Simulation summary

| formula | system | theory | remark | result |
|---|---|---|---|---|
| reaction Ru(EtCp)* → Ru(cyclo[C(CHCH3)CHCHCHCH])* + H* on Ru(0001) | - | rev-vdW-DF2 | this method puts whole depositions too far uphill | energy of reaction with all species adsorbed separately -0.16 eV |
| a-Si3N4 slab terminated by NH2 (4.3 nm⁻²) and NH (4.3 nm⁻²) | reaction N-H* + Ru(tmm)(CO)3 → N-Ru(CO)3(tmm·H)* (Ru(tmm)(CO)3 = tricarbonyl(trimethylenemethane)ruthenium) at a full inhibitor layer of CF3COOH (bound by CF3COOH + NH2* → C2O2F3* + NH3; 3.4 per nm²), less one molecule per cell,, in-plane cell area 1.16 nm² | rev-vdW-DF2//r2SCAN+rVV10 | not checked against measurements; its edge-sharing tetrahedra may be unusually reactive; one patch of a glass that a learned potential made; the slab has a lower form | reaction energy before product desorption, relative to the separated reactants 0.20 eV |
| reaction Co(iPr-amd)2* → Co(CH3CH(CH3)NC(CH3)NC(CH3)CH3)(iPr-amd)* + H* on Co/Si-terminated CoSi(100) | iPr-amd: N,N'-diisopropylacetamidinate | r2SCAN+rVV10//rev-vdW-DF2 | this method puts whole depositions too far uphill; the energy of spin polarization is rev-vdW-DF2's; close to its periodic image, so may depend on the cell's size; may be bound too weakly, as this method favours another spin; the slab's lower magnetic state isn't used | energy of reaction with all species adsorbed separately 0.44 eV |
| amorphous Al2O3 with 7.2×10¹⁴ OH/cm² | reaction O-H* + Hf(OtBu)4 → O-Hf(OtBu)3* + tBuOH (Hf(OtBu)4 = tetrakis(tert-butoxo)hafnium), in-plane cell area 2.22 nm² | HSE06-D3(BJ)//r2SCAN+rVV10 | not checked against measurements; one patch of a glass that a learned potential made; other bonds change too; the slab has a lower form | reaction energy before product desorption, relative to the separated reactants -2.22 eV; reaction energy from the separated reactants to the separated products -1.60 eV; reaction energy for desorption of the gaseous product 0.62 eV |
| bare TiN(100) slab | reaction [C6H6N]* + Ru(tmm)(CO)3 → [C6H6N]Ru(tmm)(CO)2* + CO (Ru(tmm)(CO)3 = tricarbonyl(trimethylenemethane)ruthenium) at a full inhibitor layer of aniline (bound by aniline → C6H6N* + ½ H2; 4.5 per nm²), less one molecule per cell,, in-plane cell area 1.78 nm² | r2SCAN+rVV10 | not checked against measurements | reaction energy before product desorption, relative to the separated reactants 0.87 eV; reaction energy from the separated reactants to the separated products 0.98 eV |
| the reaction BO* → B* + O* on Al/Rh-terminated RhAl(110) | - | optB88-vdW//rev-vdW-DF2 | not checked against measurements | energy of reaction with all species adsorbed separately 0.98 eV |
| SiCl2OC(CH3)(CHC(CH3)(O))* → acac* + SiCl2* on the Si-terminated CoSi2(111) surface | acac: acetylacetonate | optB88-vdW//rev-vdW-DF2 | not checked against measurements | energy of reaction with all species adsorbed separately 0.42 eV |
| FSG (SiOF) with 7 at.% F (modeled as Si36F8O68) | reaction Si-F + HF → Si-F + HF of one molecule with one Si-F bond, at one 1.58 Å bond picked for a low transition state, with the attacked Si bonded to F at 1.58, O at 1.60, O at 1.61 and O at 1.61 Å, and the leaving F to Si at 1.58 Å, the 1st of 2 such | r2SCAN on r2SCAN+rVV10 geometries | the same calculation in r2SCAN+rVV10 missed its lab check on reaction energies; the glass is a bond-switching model; an exchange, so it measures only a rearrangement of the glass | reaction energy (relative to the gas-phase molecule and pristine glass, by-product in the gas phase, negative if exothermic) 0.00 eV |
| bare C54-TiSi2(001) | reaction [CH3O]* + Ru(tmm)(CO)3 → [CH3O]Ru(tmm)(CO)2* + CO (Ru(tmm)(CO)3 = tricarbonyl(trimethylenemethane)ruthenium) at a full inhibitor layer of trimethoxy(propyl)silane (bound by Si(nPr)(OMe)3 → SiC5H13O2* + CH3O*; 1.3 per nm²), 1.57 nm² cell | optB88-vdW//r2SCAN+rVV10 | not checked against measurements; other bonds change too; the separated products may be too high; the slab has a lower form | reaction energy from the separated reactants to the separated products 1.00 eV |
| the reaction CH3NHC* → CH2NHC* + H* on Ir(111) | - | r2SCAN+rVV10//rev-vdW-DF2 | not checked against measurements | energy of reaction with all species adsorbed separately 0.20 eV |
| Si(100)-(2×1) with two Cl per dimer, one on each dimer atom | reaction Cl* + MoO2Cl2 → MoO2Cl3* (bound by one of its O in the place of that Cl), in-plane cell area 1.18 nm² | optB88-vdW//r2SCAN+rVV10 | not checked against measurements | reaction energy before product desorption, relative to the separated reactants -0.44 eV |
| the reaction SiHF* → SiH* + F* on Mo(110) | - | optB88-vdW//rev-vdW-DF2 | not checked against measurements | energy of reaction with all species adsorbed separately 0.07 eV |